Q: What does AM05 give for a (001)-oriented film of As2Ni5Sn (roughly 11 angstroms thick, using the ordered phase's crystallographic axes, outermost arsenic atoms replaced by antimony)?
A: The theoretical bandgap energy is 0.00 eV.

Q: What does HSE06 give for a (11-20) slab of Ba2IP (R-3m) (thickness t = 9.4 Å)?
A: The VBM depth below vacuum is 3.40 eV.

Task: estimate the PBEsol result for the (010) surface of Ag2CuZn3 (Cmmm) (6.3 Å film).
Answer: E_surf 1.27 J/m^2

Task: estimate the SOGGA result for Ti_{Cu} in 3R-copper indium oxide (site fraction 1/7) (remark: doubtful: the moment doesn't fit the electron count, so bands are partly filled on this k-mesh).
Answer: total magnetic moment per cell 1.89 μ_B and maximum site-projected spin moment 1.133 μ_B

Q: What does HSE06 give for neutral Ga_{i} in Ga5InSr5 (P-6m2) (33-atom simulation cell)?
A: The average DOS within approximately ±0.4 eV of the Fermi level is 0.368 states/eV per atom.

Q: What does HSE06 give for neutral Rh_{Hf} in Hf2Rh3Y (P4/mmm) (24-atom cell, μi = μi(pure element)) (remark: doubtful: it includes the strain energy of another functional's geometry)?
A: The E_form is 1.70 eV.

Task: estimate the MACE-MPA-0 (machine-learned potential) result for W3MoCr2 (P4/mmm).
Answer: heat of formation 0.05 eV atom⁻¹

Q: What does HSE06 give for a (010) slab of BiCu3S4 (Pmn21) (thickness t = 13.0 Å) (remark: doubtful: it includes the strain energy of another functional's geometry)?
A: The E_surf is 0.25 J/m^2.

Q: What does rVV10 give for an isolated sheet of lead(II) oxide (PbO) (P63mc) (number of layers: 2)?
A: The electron band mass is 0.63 mₑ.

Task: estimate the BEEF-vdW result for Pt_{Rh} in GaHfRh2 (I4/mmm) (site fraction 1/16) (remark: doubtful: it includes the strain energy of another functional's geometry).
Answer: substitution energy 0.10 eV

Task: estimate the r2SCAN+rVV10 result for Hf2PtSe10Sn2 (Cm).
Answer: heat of formation -0.86 eV atom⁻¹

Q: What does HSE06 give for Ge_{V} in A15 CoV3 (site fraction 1/24)?
A: The average DOS within approximately ±0.4 eV of the Fermi level is 0.522 states/eV per atom.

Q: What does r²SCAN give for neutral V_{Mg} (site 2 of 2) in Hg5Mg2Te7 (Cm) (42-atom cell, μi = μi(pure element)) (remark: doubtful)?
A: The E_form is 3.90 eV.

Q: What does HSE12+SOC give for N2NbOY (Pmc21)?
A: The mean atomic volume is 12.9 Å^3/atom.

Task: estimate the PBEsol result for Cd_{In} in In2Mg6Rh (P31m) (site fraction 1/12) (remark: doubtful).
Answer: average DOS within approximately ±0.4 eV of the Fermi level 0.376 states/eV per atom

Q: What does PBEsol give for Sn_{Lu} in lutetium pyrosilicate (Lu2Si2O7) (C2/m) (site fraction 1/6)?
A: The total magnetic moment per cell is 1 μ_B and the maximum site-projected spin moment is 0.233 μ_B.

Task: estimate the MACE-MPA-0 (machine-learned potential) result for As substituting for S (site 5 of 5) in Mg2Cd2ZnS5 (Imm2) (1 in 15).
Answer: substitution energy 2.14 eV

Q: What does TM give for Y substituting for Ca in LiCaCl3 (R3c) (1 in 6)?
A: The theoretical largest energy gap near the Fermi level is 5.317 eV and the theoretical HOMO-LUMO energy gap ΔEHL is 0.144 eV.

Task: estimate the HSE06 result for Eu_{La} (site 1 of 2) in bixbyite lanthana (site fraction 1/16).
Answer: theoretical HOMO-LUMO energy gap ΔEHL 3.602 eV, total magnetic moment per cell 6 μ_B and maximum site-projected spin moment 5.919 μ_B

Q: What does PET-OMat-S+D3(BJ) (machine-learned potential) give for a (100) slab of stannite copper cadmium germanium sulfide (thickness t = 5.5 Å)?
A: The E_surf is 0.98 J/m^2.

Task: estimate the PBEsol result for neutral V_{In} (site 2 of 4) in As2In8P5Sb (Amm2) (32-atom cell, μi = μi(pure element)) (remark: doubtful).
Answer: E_form 2.04 eV

Q: What does r²SCAN give for neutral v_{O} (site 1 of 4) in O4VZr (C2/m) (36-atom simulation cell) (remark: doubtful)?
A: The theoretical largest energy gap near the Fermi level is 1.730 eV.

Task: estimate the HSE06 result for Sb_{Au} in Au2Nb (P6/mmm) (site fraction 1/18).
Answer: average DOS within approximately ±0.4 eV of the Fermi level 0.439 states/eV per atom

Task: estimate the LDA result for P_{C} (site 1 of 6) in C3Hf2Mo2Si (P3m1) (16.7% P-doped).
Answer: average DOS within approximately ±0.4 eV of the Fermi level 0.444 states/eV per atom